Cd substituting for Ga (2-fold site) in CoGa5 [I4/mcm] (1 in 20) was studied in HSE, where its substitution energy E_sub equals 1.16 eV. Cd₃MgSeTe₃ [R3m] was studied in DSH, where its theoretical energy band gap equals 2.03 eV. A (010) surface slab of scandium aluminate (thickness t ≈ 8 Å (ordered-cell indices), Ga substitution at the outermost Sc sites) was studied in GGA-PBEsol, where its ionization potential (IP) equals 6.41 eV. B₂O₆PbSr [R3̄] was studied in DD-RSH-CAM (remark: doubtful), where its theoretical largest gap near E_F equals 5.342 eV. Sr2SiGeS6 [Fm-3m] was studied in LDA, where its density of states N(E) averaged over approximately E_F ± 0.4 eV equals 0.483 states/eV per atom. Within r²SCAN, Hf₂RhZr [P4/mmm] is found to have a density of states N(E) averaged over approximately E_F ± 0.4 eV of 0.937 states/eV per atom. stannite copper zinc tin sulfide was studied in GGA-PBEsol, where its G_Hill equals 30.92 GPa, its E_Hill equals 82.19 GPa, its stiffness matrix element C11 equals 104.4 GPa, its stiffness matrix element C12 equals 68.74 GPa, its stiffness matrix element C13 equals 67.10 GPa and its stiffness matrix element C33 equals 105.8 GPa. A (110)-oriented surface of K₃NbO₂S₂ [Fmm2] (film 10.3 angstroms in thickness) was studied in r²SCAN, where its theoretical lowest direct band-gap energy E_dir equals 3.025 eV. Within HSE, the (10-10) surface of MgY4Zn2Al [R-3m] (5.9 Å film) is found to have a density of states N(E) averaged over approximately E_F ± 0.2 eV of 0.797 states/eV per atom. A (100)-oriented surface of BiCa₂MgSb [Cmc2₁] (film 9.4 angstroms in thickness) was studied in HSE, where its average nearest-neighbor distance equals 2.947 angstrom, its film thickness t from the outermost nuclear positions equals 7.718 angstrom and its minimum distance between any two atoms equals 2.753 angstrom. FeHf₅Sb₂ [C2/c] was studied in r2SCAN+rVV10, where its density of states N(E) averaged over approximately E_F ± 0.4 eV equals 0.878 states/eV per atom. ClCsF₂ [C2/m] was studied in HSE, where its theoretical energy band gap equals 5.67 eV. Within r²SCAN, a (112̄0)-oriented surface of Ag₂BaCaZn₂ [P3̄m1] (film 4.7 angstroms in thickness) is found to have a γ_surf of 0.76 J/m^2. Within r²SCAN, AgAuLa₆O₁₂ [C2/m] is found to have a median of the energy distribution of optical transitions of 7.341 eV and an alloy formation enthalpy from the P2/m parent compounds La₃AgO₆ and La₃AuO₆ of -0.107 meV/atom. Within mBEEF, neutral Moᵢ in Mo₃S₆Te₂W [P6̄m2] (supercell of 36 atoms) is found to have a theoretical E_LUMO − E_HOMO of 0.000 eV. HfTi₄Zn₅ [P4/mmm] was studied in r²SCAN, where its density of states N(E) averaged over approximately E_F ± 0.4 eV equals 0.601 states/eV per atom. Sb substituting for Nb in NbAu2 [P6/mmm] (16.7% Sb) was studied in r²SCAN, where its density of states N(E) averaged over approximately E_F ± 0.4 eV equals 0.448 states/eV per atom. Within SCAN+rVV10, Sn(Ge) in orthorhombic magnesium germanium nitride (on 1 of 8 sublattice sites) (remark: doubtful: it includes the strain energy of another functional's geometry) is found to have a substitution energy E_sub of 1.28 eV. A (112̄0)-oriented surface of HgS₂Zn [R3m] (film 7.9 angstroms in thickness) was studied in mBEEF, where its ionization potential (IP) equals 6.33 eV. The (010) surface of Y2CoMnO6 [P21/c] (8.3 Å film) was studied in r²SCAN, where its magnetic moment equals 0.66 μB/atom. Within r²SCAN, Mn substituting for V in V3S4 [P63/m] (1 in 12) (remark: doubtful: the cells may be in different spin or electronic states, so their differences needn't come from the stated change) is found to have a cell length a of 9.180 angstrom, a c of 3.536 angstrom, an avg. dopant–NN distance (8 neighbors) of 2.655 angstrom and a ΔV_atom/V_atom of 12.47 %. Neutral V(O) (4-fold site) in BrNaO₂ [P2₁/c] (32 atoms per supercell, pure elements as reference) was studied in LDA (remark: doubtful: it includes the strain energy of another functional's geometry), where its formation enthalpy equals 0.42 eV. Neutral V(P) in CdLiPSe₄ [I4̄] (35 atoms per supercell, pure elements as reference) was studied in GGA-PBEsol, where its formation enthalpy equals 2.44 eV. A (100) surface slab of Sc₅Se₄Si (~9 Å slab cut parallel to {310} of the cubic parent structure, with S occupying the outermost Se sites) was studied in HSE12s (remark: doubtful), where its E_vac − E_F equals 2.81 eV.